DFT results

Sn2MgO3(010) surface [P2_1/m, monoclinic], 8.0 Å film | PBE | electron affinity 3.2 eV
Sb4SeTe5 [P2/m, monoclinic], nanosheet, 3 layers | HSEsol | ionization energy 5.0 eV